Calculated properties

Compound & System & Theory & Restoring force on H at 2.45 fs [eV/Å] & Restoring force on H at 5.54 fs [eV/Å] & Restoring force on H at 10.3 fs [eV/Å] & Restoring force on H at 17.54 fs [eV/Å] & Restoring force on H at 25.28 fs [eV/Å] \\
\hline
initially bare Mo(110), then modified (added H: 21.5 per nm²) & recoil ejection of H from the surface, kick along the outward normal to the H atom, which has 2 H-Mo bonds to the surface and is outermost, 0.84 nm² cell at 0 K, one trajectory after a recoil of 2.728 eV & r2SCAN molecular dynamics & 1.94 & 1.92 & 0.65 & 0.20 & 0.08 \\